DFT results

crystal & functional & remark & result \\
\hline
Ga$_{0.6}$La$_{0.4}$O$_{1.5}$/4H-SiC gate stack & r2SCAN with hybrid band edges & a learned potential made the glass; this method failed a lab check: barrier for electrons & conduction-edge offset (Ga$_{0.6}$La$_{0.4}$O$_{1.5}$ relative to 4H-SiC) -0.168 eV \\
PtIn$_{2}$ deposited on ZnTe(001) & r2SCAN with HSE06 band edges & this method failed its lab check & n-type Schottky barrier height 1.27 eV; p-type Schottky barrier height 0.69 eV \\
P4/mmm FePd(101) on P63mc BeO(0001)A & r2SCAN+rVV10 with HSE06 band edges & this method failed a lab check: a barrier's change between two metals on one substrate & n-type Schottky barrier height 4.60 eV; p-type Schottky barrier height 4.99 eV \\
NiAl deposited on α-Ga$_{2}$O$_{3}$(0001) & r2SCAN with HSE06 band edges & this method failed its lab check & n-type Schottky barrier height 0.03 eV; p-type Schottky barrier height 4.60 eV \\
film of Mo(110) on wurtzite-type BeO(10$\bar{1}$0) & r2SCAN+rVV10 with HSE06 band edges & - & n-type Schottky barrier height 5.09 eV \\
P4/mmm FePt(101) on Pmn21 Te2SO7(110) & r2SCAN+rVV10 with HSE06 band edges & this method failed a lab check: a barrier's change between two metals on one substrate & n-type Schottky barrier height 2.27 eV; p-type Schottky barrier height 2.56 eV \\
Zr$_{0.7}$Si$_{0.3}$O$_{1.71}$N$_{0.19}$/GaN gate stack & r2SCAN with hybrid band edges & a learned potential made the glass; this method failed a lab check: barrier for electrons & conduction-edge offset (Zr$_{0.7}$Si$_{0.3}$O$_{1.71}$N$_{0.19}$ relative to GaN) 1.897 eV \\
TaNi$_{3}$ deposited on c-BN(110) & r2SCAN with HSE06 band edges & this method failed its lab check & n-type Schottky barrier height 3.08 eV; p-type Schottky barrier height 2.70 eV \\